Calculated properties

* AgNiP in P-6m2: SevenNet-0 (machine-learned potential) (remark: doubtful: it relaxed to a cell whose proportions differ from the given one's by over 8%) energy of formation -0.12 eV per atom
* YNiCuZn in R3m: PET-OMat-S (machine-learned potential) energy of formation -0.33 eV per atom